Computed values

Formula & Symmetry & Method & μ₀M (noncollinearity allowed) [T] & Energy gain of the most stable spin configuration, collinear or otherwise, over ferromagnetic alignment [meV per magnetic atom] \\
\hline
D019 GaMn3 & - & LDA & 0.00 & 161 \\
hexagonal Cu9Mn3La2As7 & P-6, no. 174 & r2SCAN & 0.00 & 110 \\
trigonal MnZn3S4 & P3m1, no. 156 & r2SCAN+rVV10 & 0.00 & 160 \\